[harmonic transition-state theory on rev-vdW-DF2] the reaction IrCp(CO)2* → IrCp(CO)* + CO* on Ir(100) (remark: this method missed its lab check on barriers; it probably has a faster way to split; no saddle, as the path falls straight to the products): log10 of the reaction probability per collision from the gas (300 °C) = 0.0
[harmonic transition-state theory on RPBE//rev-vdW-DF2] reaction Rh(hfac)(CO)2* → Rh(CO)2* + hfac* on Rh(211) precovered with 5.6 CH3 per nm², 1.78 nm² cell, hfac: hexafluoroacetylacetonate (remark: a lower path may have been missed; only an estimate, as no saddle converged; may be too fast, as any rise to the separated fragments isn't counted; DFT didn't follow the whole path): log10 of the reaction probability per collision from the gas (300 °C, if the layer doesn't block it) = -33.4
[harmonic transition-state theory on rev-vdW-DF2] reaction Ru(tmm)(CO)3* → Ru(tmm)(CO)2* + CO* on Ru(10-15) precovered with 8.9 CO per nm², 1.69 nm² cell, tmm: trimethylenemethane (remark: this method missed its lab check on clean surfaces' barriers; may be too fast, as any rise to the separated fragments isn't counted): log10 of the reaction probability per collision from the gas (300 °C, if the layer doesn't block it) = 0.0
[harmonic transition-state theory on RPBE//rev-vdW-DF2] HCHO* → HCO* + H* on Mo(110) already carrying 1.8 × 10¹⁴ CH2CHCHCH2/cm², A = 1.12 nm² (remark: the layer has a lower arrangement that the search missed; any barrier to entering the layer is left out): log10 of the reaction probability per collision from the gas (300 °C, if the layer doesn't block it) = 0.0